DFT results

Task: estimate the ωB97M-V/SMD//B3LYP-D4 result for the breaking of the Si-N bond in a cluster model of SiBN, SiF3-NHBH2, on reaction with OH⁻ in the aqueous phase (3 added explicit waters, c(etchant) = 1 mol/L, along the associative path) (remark: this method missed its lab check).
Answer: E_elec(RC) rel. to isolated reactants -39.6 kJ mol⁻¹, ΔE_elec of TS1 (Si–O formation, H transfer) vs. separated reactants -30.3 kJ mol⁻¹, relative electronic energy of the adduct intermediate (separated reactants set to zero) -149.6 kJ mol⁻¹, Eel(TS2, Si–N breaking and 2 H transfers) − Eel(separated reactants) -43.0 kJ mol⁻¹ and electronic energy of the product complex relative to the isolated reactants -197.9 kJ mol⁻¹

Task: estimate the ωB97M-V/SMD//B3LYP-D4 result for Si-Ge bond oxidation of the SiGe model cluster Si(GeH3)2(OH)-GeH3 by aqueous peroxyacetic acid/HF (1 mol dm⁻³ preassociated etchant, 3 further water molecules treated explicitly, oxidation in more than one elementary step) (remark: this method missed its lab check).
Answer: E_elec(RC) rel. to isolated reactants -44.2 kJ mol⁻¹, ΔE_elec of TS1 (Si–O formation, H transfer) vs. separated reactants 13.3 kJ mol⁻¹, relative electronic energy of the adduct intermediate (separated reactants set to zero) 11.0 kJ mol⁻¹, electronic energy of the second transition state relative to the separated reactants (Ge-O forms, Si-Ge breaks, O-O breaks and 2 H transfers) 25.5 kJ/mol and electronic energy of the product complex relative to the isolated reactants -503.4 kJ mol⁻¹

Q: What does ωB97M-V/SMD//B3LYP-D4 give for the aqueous cleavage of the Si-O bond of Si(OH)F2-OH by HF (3 further explicit waters, etchant at 1 mol/L, associative path) (remark: this method missed its lab check)?
A: The E_elec(RC) rel. to isolated reactants is -32.4 kJ mol⁻¹ and the electronic energy of the product complex relative to the isolated reactants is -39.3 kJ mol⁻¹.

Task: estimate the ωB97M-V/SMD//B3LYP-D4 result for In–O bond cleavage in InCl2(H2O)-OIn(OH)2(H2O) (a cluster model of In2O3) by HF in aqueous solution (pathway with the entering group first bound to the metal, at 1 M etchant with 3 more explicit waters) (remark: this method missed its lab check; includes the metal's uptake of water; the metal may hold too few waters; forms with a further bridge, which can be much lower, were left out).
Answer: E_elec(RC) rel. to isolated reactants -140.4 kJ mol⁻¹, ΔE_elec of TS1 (In-F formation) vs. separated reactants -125.2 kJ mol⁻¹, electronic energy of the pre-cleavage intermediate bearing a new non-water ligand on the metal, referenced to the free reactants -145.8 kJ mol⁻¹, TS2 electronic energy (In-O bond breaks, vs. free reactants) -108.5 kJ mol⁻¹ and electronic energy of the product complex relative to the isolated reactants -117.5 kJ mol⁻¹

Task: estimate the ωB97M-V/SMD//B3LYP-D4 result for the aqueous cleavage of the Sn-O bond of Sn(OH)3-OIn(OH)2(H2O) (a cluster model of an oxide of In, Ga, Zn or Sn, such as IGZO or ITO) by H2O2 (keeping its O-O bond) (pathway with the entering group first bound to the metal, at 1 M etchant with 3 more explicit waters) (remark: this method missed its lab check; includes the metal's uptake of water; the metal may hold too few waters; forms with a further bridge, which can be much lower, were left out).
Answer: E_elec(RC) rel. to isolated reactants -173.5 kJ mol⁻¹, ΔE_elec of TS1 (Sn–O formation, H transfer) vs. separated reactants -148.4 kJ mol⁻¹, electronic energy of the pre-cleavage intermediate bearing a new non-water ligand on the metal, referenced to the free reactants -177.4 kJ mol⁻¹ and TS2 electronic energy (Sn-O bond breaks, vs. free reactants) -128.5 kJ mol⁻¹

Q: What does ωB97M-V/SMD//B3LYP-D4 give for Si-Si scission by OH⁻(aq) (Si model cluster: Si(SiH3)2(OH)-SiH3) (2 added explicit waters, c(etchant) = 1 mol/L, along the associative path) (remark: this method missed its lab check)?
A: The E_elec(RC) rel. to isolated reactants is -80.7 kJ mol⁻¹, the ΔE_elec of TS1 (Si–O formation, H transfer) vs. separated reactants is -36.5 kJ mol⁻¹, the electronic energy of formation of the first intermediate (adduct) from the isolated reactants is -66.8 kJ mol⁻¹, the electronic energy of the second transition state (Si–Si bond breaking) with respect to the isolated reactants is -39.8 kJ mol⁻¹, the electronic energy of the post-cleavage intermediate Int2 (new ligand on the central atom) relative to the separated-reactant asymptote is -67.8 kJ mol⁻¹ and the relative electronic energy of TS3 (H transfer, separated reactants set to zero) is -55.6 kJ mol⁻¹.

Task: estimate the ωB97M-V/SMD//B3LYP-D4 result for Si–C bond cleavage in the low-k organosilicate cluster model Si(OH)2F–CH3 by F⁻ with NH4⁺ in aqueous solution (3 extra explicit H2O, [preassociated etchant] = 1 M, associative mechanism) (remark: this method missed its lab check).
Answer: E_elec(RC) rel. to isolated reactants -52.7 kJ mol⁻¹, ΔE_elec of TS1 (Si-F formation) vs. separated reactants -32.4 kJ mol⁻¹, relative electronic energy of the adduct intermediate (separated reactants set to zero) -54.4 kJ mol⁻¹, E_elec(TS2, Si–C breaking and H transfer) − E_elec(separated reactants) 111.2 kJ mol⁻¹ and electronic energy of the product complex relative to the isolated reactants -148.5 kJ mol⁻¹

Q: What does ωB97M-V/SMD//B3LYP-D4 give for the aqueous cleavage of the Si-O bond of Si(OH)F2-OSiH3 (a cluster model of SiO2) by HF (2 further explicit waters, etchant at 1 mol/L, associative path) (remark: this method missed its lab check)?
A: The E_elec(RC) rel. to isolated reactants is -30.5 kJ mol⁻¹, the ΔE_elec of TS1 (Si–F formation, H transfer) vs. separated reactants is -21.9 kJ mol⁻¹, the electronic energy of formation of the first intermediate (adduct) from the isolated reactants is -48.7 kJ mol⁻¹, the electronic energy change from the isolated reactants to transition state 2 (hydrogen transfer) is -30.3 kJ mol⁻¹, the INT2 (adduct) electronic energy relative to infinitely separated reactants is -33.2 kJ mol⁻¹ and the electronic energy of the silicon–oxygen bond cleavage transition state (TS3) referenced to the infinitely separated reactants is -29.9 kJ mol⁻¹.

Q: What does ωB97M-V/SMD//B3LYP-D4 give for OH⁻-mediated Si–N bond breaking in the Si(NH2)3-NH2 cluster model of silicon nitride in water (1 extra explicit H2O, 1 M etchant, associative mechanism) (remark: this method missed its lab check; a structure keeps a stray imaginary mode; with so few waters the separated reactants lie too high, so the etchant seems too reactive)?
A: The E_elec(RC) rel. to isolated reactants is -22.7 kJ mol⁻¹.

Q: What does ωB97M-V/SMD//B3LYP-D4 give for the oxidation of the Si-Si bond in the SiGe cluster model Si(OH)3-Si(SiH3)2GeH3 by aqueous H2O2 (stepwise oxidative pathway, 1 M etchant, 3 added explicit waters) (remark: this method missed its lab check)?
A: The E_elec(RC) rel. to isolated reactants is -51.6 kJ mol⁻¹, the ΔE_elec of TS1 (Si–O formation, H transfer) vs. separated reactants is 9.4 kJ mol⁻¹, the relative electronic energy of the adduct intermediate (separated reactants set to zero) is 1.9 kJ mol⁻¹, the SCF energy of TS2 relative to the separated reactants, Si-O bond making, Si-Si and O-O bond rupture with H transfer is 38.8 kJ mol⁻¹ and the electronic energy of the product complex relative to the isolated reactants is -565.8 kJ mol⁻¹.

Q: What does ωB97M-V/SMD//B3LYP-D4 give for the cleavage of the Si–C bond in SiF3-C(SiH3)3 (model cluster for SiC or SiCO) by aqueous HF2⁻ (3 added explicit waters, c(etchant) = 1 mol/L, along the associative path) (remark: this method missed its lab check)?
A: The E_elec(RC) rel. to isolated reactants is -17.2 kJ mol⁻¹, the electronic energy of formation of the first intermediate (adduct) from the isolated reactants is -72.9 kJ mol⁻¹, the ΔEel of the second saddle point vs. separated reactants, Si-F forms and H transfer is -63.0 kJ mol⁻¹, the INT2 (adduct) electronic energy relative to infinitely separated reactants is -87.6 kJ mol⁻¹, the ΔE(INT3) from separated reactants, cleaved bond and new group on the center is 5.5 kJ mol⁻¹ and the electronic energy of TS4 relative to separated reactants, 2 H transfers is 4.3 kJ mol⁻¹.

Q: What does ωB97M-V/SMD//B3LYP-D4 give for the reaction of HF with the titanium silicate model compound Ti(OH)3-OSi(OH)3 to break the Ti–O bond under aqueous conditions (pathway with the entering group first bound to the metal, at 1 M etchant with 3 more explicit waters) (remark: this method missed its lab check; includes the metal's uptake of water; the metal may hold too few waters; forms with a further bridge, which can be much lower, were left out)?
A: The E_elec(RC) rel. to isolated reactants is -88.0 kJ mol⁻¹, the ΔE_elec of TS1 (Ti-F formation) vs. separated reactants is -81.7 kJ mol⁻¹, the ΔEel of INT2 vs. separated reactants (scissile bond intact, new non-aqua ligand on the metal) is -89.8 kJ mol⁻¹ and the electronic energy of the titanium–oxygen bond cleavage transition state (TS3) referenced to the infinitely separated reactants is -78.5 kJ mol⁻¹.